formula, functional, remark, result
surface reaction CH3N(CH3)CHCHN(CH3)CH3* → CH3N(CH2)CHCHN(CH3)CH3* + H* on the Ni-terminated δ-Ni2Si(100) surface (axes b < a < c), optB88-vdW//rev-vdW-DF2, the same calculation in rev-vdW-DF2 missed its lab check, reaction barrier measured from the adsorbed reactant 0.86 eV; energy of the activated complex relative to the reactant in the gas phase -1.57 eV
*CCO → *C2 + *O over Rh(111), rev-vdW-DF2, this method missed its lab check, reaction barrier measured from the adsorbed reactant 2.68 eV
the reaction H2O2* → 2 OH* on Ir(111), r2SCAN+rVV10//rev-vdW-DF2, the same calculation in rev-vdW-DF2 missed its lab check, reaction barrier measured from the adsorbed reactant 0.11 eV; energy of the activated complex relative to the reactant in the gas phase -0.73 eV
elementary step cyclo[C(CH2CH3)CH2CH2CH2CH2CH2]* → cyclo[C(CH2CH3)CH2CH2CH2CH2CH]* + H* on the Ru(10-11) surface, rev-vdW-DF2, this method missed its lab check, reaction barrier measured from the adsorbed reactant 0.13 eV
the reaction Al(CH3CH(CH2)CH3)2(Cp)* → Al(CH3CH(CH2)CH3)(Cp)* + CH3CH(CH2)CH3* on Al/Ni-terminated NiAl(110), rev-vdW-DF2, this method missed its lab check; the saddle has no imaginary mode on a rigid slab, reaction barrier measured from the adsorbed reactant 0.09 eV; energy of the activated complex relative to the reactant in the gas phase -1.05 eV
SiF(CH3)2(a) → SiFCH3(a) + CH3(a) on the molybdenum (110) surface, r2SCAN+rVV10//rev-vdW-DF2, the same calculation in rev-vdW-DF2 missed its lab check, reaction barrier measured from the adsorbed reactant 0.52 eV
"CHC* dissociation to C2* + H* on the (110) face of the γ phase of TiAl, Al-terminated", optB88-vdW//rev-vdW-DF2, the same calculation in rev-vdW-DF2 missed its lab check, reaction barrier measured from the adsorbed reactant 1.25 eV
*C2H6 → *C2H5 + *H over Ni(111), rev-vdW-DF2, this method missed its lab check, reaction barrier measured from the adsorbed reactant 0.72 eV; energy of the activated complex relative to the reactant in the gas phase 0.48 eV